Calculations on Be-doped rutile TiO₂ with 1 Be replacing Ti and 1 O vacancy per 16 formula units (lowest arrangement found, stress-free, space group P1, the ideal rutile cell's axes a ≤ b) with PBEsol (remark: the same calculation in PBEsol on the r2SCAN+rVV10 structure missed its lab check; the rutile cell is partly reconstructed; the rutile cell can't hold a distortion that may lower it) yield an ε_∞,aa of 6.40, a clamped-ion permittivity along the b axis of 6.45 and a c-axis electronic dielectric constant of 7.63. Calculations on perovskite NaTaO3 ((001) film at +3% biaxial strain, space group Cc, pseudocubic axes a ≤ b) with PBEsol on r2SCAN+rVV10 geometries (remark: this method missed its lab check) yield an ε_∞,aa of 4.92, a clamped-ion permittivity along the b axis of 4.92 and a c-axis electronic dielectric constant of 5.05. Calculations on the RP-type layered perovskite Sr₃Zr₂O₇ ((001) film at 0% biaxial strain, space group Cmc21, the ideal Ruddlesden-Popper cell's axes a ≤ b) with LDA (remark: the same calculation in PBEsol on the r2SCAN+rVV10 structure missed its lab check) yield an ε_∞,aa of 4.39, a clamped-ion permittivity along the b axis of 4.39 and a c-axis electronic dielectric constant of 4.33. Calculations on a rutile-type TiO₂–SiO₂ superlattice with (001) interfaces (3 and 1 cation planes in turn, stress-free, space group Amm2, the ideal rutile cell's axes a ≤ b) with PBEsol (remark: the same calculation in PBEsol on the r2SCAN+rVV10 structure missed its lab check) yield an ε_∞,aa of 6.12, a clamped-ion permittivity along the b axis of 6.12 and a c-axis electronic dielectric constant of 7.42. With PBEsol, we obtain for NaCl-type MgO with 1 Be substituted for Mg per 16 formula units ((111) film at +1% biaxial strain, space group Cm, pseudocubic axes a ≤ b ≤ c) (remark: the same calculation in PBEsol on the r2SCAN+rVV10 structure missed its lab check) an ε_∞,aa of 3.21, a clamped-ion permittivity along the b axis of 3.22 and a c-axis electronic dielectric constant of 3.22. Calculations on TiO₂ in the anatase structure ((101) film at +1% biaxial strain, space group C2/m, the ideal anatase cell's axes) with r2SCAN+rVV10 (remark: not checked against measurements; from finite fields, so perhaps 2-3% low) yield an ε_∞,aa of 6.22, a clamped-ion permittivity along the b axis of 6.04 and a c-axis electronic dielectric constant of 5.74. Calculations on a rutile TiO₂ supercell (8 formula units) with 1 Hf substituting for Ti ((110) film clamped to the lattice of RuO2, space group Cm, the ideal rutile cell's axes a ≤ b) with PBEsol on r2SCAN+rVV10 geometries (remark: this method missed its lab check; for one orientation of the dopants; its symmetry isn't settled) yield an ε_∞,aa of 7.19, a clamped-ion permittivity along the b axis of 7.19 and a c-axis electronic dielectric constant of 8.11. With LDA, we obtain for the RP-type layered perovskite Ba₃Hf₂O₇ (stress-free, space group I4/mmm, the ideal Ruddlesden-Popper cell's axes a ≤ b) (remark: the same calculation in PBEsol on the r2SCAN+rVV10 structure missed its lab check) an ε_∞,aa of 4.54, a clamped-ion permittivity along the b axis of 4.54 and a c-axis electronic dielectric constant of 4.61. With PBEsol, we obtain for anatase-type TiO₂ containing 2 oxygen vacancies and 2 Ti-site Mg for every 8 formula units (lowest arrangement found, stress-free, space group P21, the ideal anatase cell's axes a ≤ b) (remark: the same calculation in PBEsol on the r2SCAN+rVV10 structure missed its lab check; the anatase cell is probably only metastable; the anatase cell is partly reconstructed) an ε_∞,aa of 4.85, a clamped-ion permittivity along the b axis of 4.84 and a c-axis electronic dielectric constant of 5.03. With LDA, we obtain for Ga-doped rutile TiO₂ with 2 Ga replacing Ti and 1 O vacancy per 8 formula units (lowest arrangement found, stress-free, space group Cm, the ideal rutile cell's axes a ≤ b) (remark: the same calculation in PBEsol on the r2SCAN+rVV10 structure missed its lab check) an ε_∞,aa of 6.14, a clamped-ion permittivity along the b axis of 6.14 and a c-axis electronic dielectric constant of 7.02. Calculations on a rutile-type TiO₂–ZrO₂ superlattice with (100) interfaces (2 and 1 cation planes in turn, stress-free, space group Pnn2, the ideal rutile cell's axes) with PBEsol (remark: the same calculation in PBEsol on the r2SCAN+rVV10 structure missed its lab check; the rutile cell can't hold a distortion that may lower it) yield an ε_∞,aa of 6.23, a clamped-ion permittivity along the b axis of 6.30 and a c-axis electronic dielectric constant of 6.70. Calculations on the rock-salt polymorph of MgO ((111) film at 0% biaxial strain, space group Fm-3m, pseudocubic axes a ≤ b ≤ c) with PBEsol on r2SCAN+rVV10 geometries (remark: this method missed its lab check) yield an ε_∞,aa of 3.15, a clamped-ion permittivity along the b axis of 3.15 and a c-axis electronic dielectric constant of 3.15. Calculations on perovskite-type SrTiO₃ in which barium replaces 3 of the strontium atoms in 4 formula units (lowest arrangement found, (111) film clamped to the lattice of SrRuO3, space group Pm, pseudocubic axes a ≤ b ≤ c) with PBEsol on r2SCAN+rVV10 geometries (remark: this method missed its lab check; for one orientation of the dopants) yield an ε_∞,aa of 6.24, a clamped-ion permittivity along the b axis of 6.21 and a c-axis electronic dielectric constant of 6.21. Calculations on perovskite SrHfO₃:Sc,F (1 Sc_Hf + 1 F_O per 8 f.u.) (lowest arrangement found, stress-free, space group P1, pseudocubic axes a ≤ b ≤ c) with PBEsol on r2SCAN+rVV10 geometries (remark: this method missed its lab check) yield an ε_∞,aa of 4.38, a clamped-ion permittivity along the b axis of 4.28 and a c-axis electronic dielectric constant of 4.39. Calculations on B-doped rutile TiO₂ with 2 B replacing Ti and 1 O vacancy per 16 formula units (lowest arrangement found, stress-free, space group P1, the ideal rutile cell's axes a ≤ b) with PBEsol on r2SCAN+rVV10 geometries (remark: this method missed its lab check) yield an ε_∞,aa of 6.38, a clamped-ion permittivity along the b axis of 6.48 and a c-axis electronic dielectric constant of 7.17. With PBEsol, we obtain for a perovskite SrHfO₃ supercell of 8 formula units with 2 Hf replaced by Y and 1 O removed (lowest arrangement found, stress-free, space group Pm, pseudocubic axes a ≤ b ≤ c) (remark: the same calculation in PBEsol on the r2SCAN+rVV10 structure missed its lab check) an ε_∞,aa of 4.36, a clamped-ion permittivity along the b axis of 4.32 and a c-axis electronic dielectric constant of 4.32. With PBEsol on r2SCAN+rVV10 geometries, we obtain for TiO₂ (anatase, 8 f.u.) with Ti partially replaced by 2 In and 1 W (lowest arrangement found, stress-free, space group P1, the ideal anatase cell's axes a ≤ b) (remark: this method missed its lab check) an ε_∞,aa of 5.86, a clamped-ion permittivity along the b axis of 5.71 and a c-axis electronic dielectric constant of 5.48. With PBEsol on r2SCAN+rVV10 geometries, we obtain for rutile TiO2 with 1 Ca for Ti and 1 O vacancy in 12 formula units (lowest arrangement found, stress-free, space group Pm, the ideal rutile cell's axes a ≤ b) (remark: this method missed its lab check; the rutile cell is partly reconstructed; the rutile cell can't hold a distortion that may lower it) an ε_∞,aa of 6.42, a clamped-ion permittivity along the b axis of 6.42 and a c-axis electronic dielectric constant of 7.47. With LDA, we obtain for rutile TiO₂ codoped with 1 Al_Ti and 1 F_O per 8 f.u. (lowest arrangement found, (001) film at 0% biaxial strain, space group Cm, the ideal rutile cell's axes a ≤ b) (remark: the same calculation in PBEsol on the r2SCAN+rVV10 structure missed its lab check) an ε_∞,aa of 6.39, a clamped-ion permittivity along the b axis of 6.39 and a c-axis electronic dielectric constant of 7.45. With PBEsol on r2SCAN+rVV10 geometries, we obtain for the rutile phase of TiO₂ ((110) film strained 25% of the way to the lattice of WO2, space group Imma, the ideal rutile cell's axes a ≤ b) (remark: this method missed its lab check) an ε_∞,aa of 7.08, a clamped-ion permittivity along the b axis of 7.08 and a c-axis electronic dielectric constant of 8.71. With PBEsol on r2SCAN+rVV10 geometries, we obtain for anatase TiO₂ co-doped with 2 Ga substituting for Ti and 2 interstitial H per 8 formula units (lowest arrangement found, stress-free, space group P21, the ideal anatase cell's axes a ≤ b) (remark: this method missed its lab check) an ε_∞,aa of 6.18, a clamped-ion permittivity along the b axis of 6.18 and a c-axis electronic dielectric constant of 5.26. With LDA, we obtain for an anatase TiO₂/SiO₂ (001) superlattice (3 and 1 cation planes in turn, stress-free, space group C2, the ideal anatase cell's axes a ≤ b) (remark: the same calculation in PBEsol on the r2SCAN+rVV10 structure missed its lab check) an ε_∞,aa of 5.80, a clamped-ion permittivity along the b axis of 5.80 and a c-axis electronic dielectric constant of 5.62. Calculations on a perovskite SrTiO₃ supercell of 4 formula units with 2 Sr replaced by La and another 1 Sr removed (lowest arrangement found, stress-free, space group Amm2, pseudocubic axes a ≤ b ≤ c) with PBEsol (remark: the same calculation in PBEsol on the r2SCAN+rVV10 structure missed its lab check) yield an ε_∞,aa of 6.38, a clamped-ion permittivity along the b axis of 6.35 and a c-axis electronic dielectric constant of 6.32. Calculations on anatase TiO2 with 4 In for Ti and 4 Sb for Ti in 8 formula units (lowest arrangement found, stress-free, space group I-4m2, the ideal anatase cell's axes a ≤ b) with PBEsol on r2SCAN+rVV10 geometries (remark: this method missed its lab check) yield an ε_∞,aa of 4.25, a clamped-ion permittivity along the b axis of 4.25 and a c-axis electronic dielectric constant of 4.23. With PBEsol on r2SCAN+rVV10 geometries, we obtain for Al-doped rutile TiO₂ with 2 Al replacing Ti and 1 O vacancy per 16 formula units (lowest arrangement found, (110) film at 0% biaxial strain, space group Fmm2, the ideal rutile cell's axes a ≤ b) (remark: this method missed its lab check; for one orientation of the dopants) an ε_∞,aa of 6.22, a clamped-ion permittivity along the b axis of 6.22 and a c-axis electronic dielectric constant of 7.67. With LDA, we obtain for CaTiO₃ (perovskite) ((110) film clamped to the lattice of SrRuO3, space group Pna21, pseudocubic axes a ≤ b) (remark: the same calculation in PBEsol on the r2SCAN+rVV10 structure missed its lab check) an ε_∞,aa of 6.25, a clamped-ion permittivity along the b axis of 6.25 and a c-axis electronic dielectric constant of 5.89. With PBEsol, we obtain for perovskite SrZrO3 ((001) film at +2% biaxial strain, space group Pnma, pseudocubic axes a ≤ b) (remark: the same calculation in PBEsol on the r2SCAN+rVV10 structure missed its lab check) an ε_∞,aa of 4.69, a clamped-ion permittivity along the b axis of 4.69 and a c-axis electronic dielectric constant of 4.64. With LDA, we obtain for the RP-type layered perovskite Sr₅Ti₄O₁₃ ((001) film at +2% biaxial strain, space group Cmc21, the ideal Ruddlesden-Popper cell's axes a ≤ b) (remark: the same calculation in PBEsol on the r2SCAN+rVV10 structure missed its lab check) an ε_∞,aa of 5.60, a clamped-ion permittivity along the b axis of 5.60 and a c-axis electronic dielectric constant of 5.63. With PBEsol, we obtain for a perovskite CaTiO₃ supercell of 8 formula units with 2 Ti replaced by Al and 1 O removed (lowest arrangement found, stress-free, space group P1, pseudocubic axes a ≤ b ≤ c) (remark: the same calculation in PBEsol on the r2SCAN+rVV10 structure missed its lab check) an ε_∞,aa of 5.47, a clamped-ion permittivity along the b axis of 5.51 and a c-axis electronic dielectric constant of 5.58. With PBEsol, we obtain for DyAlO₃ (perovskite) (stress-free, space group Pnma, pseudocubic axes a ≤ b ≤ c) (remark: the same calculation in PBEsol on the r2SCAN+rVV10 structure missed its lab check) an ε_∞,aa of 4.08, a clamped-ion permittivity along the b axis of 4.21 and a c-axis electronic dielectric constant of 4.21. Calculations on Bi-doped rutile TiO₂ with 2 Bi replacing Ti and 1 O vacancy per 8 formula units (lowest arrangement found, stress-free, space group Cm, the ideal rutile cell's axes a ≤ b) with LDA (remark: the same calculation in PBEsol on the r2SCAN+rVV10 structure missed its lab check) yield an ε_∞,aa of 6.24, a clamped-ion permittivity along the b axis of 6.24 and a c-axis electronic dielectric constant of 7.42. With LDA, we obtain for perovskite SrTiO₃:La,Al (1 La_Sr + 1 Al_Ti per 4 f.u.) (lowest arrangement found, (111) film clamped to the lattice of SrRuO3, space group P1, pseudocubic axes a ≤ b ≤ c) (remark: the same calculation in PBEsol on the r2SCAN+rVV10 structure missed its lab check; for one orientation of the dopants) an ε_∞,aa of 5.65, a clamped-ion permittivity along the b axis of 5.78 and a c-axis electronic dielectric constant of 5.74.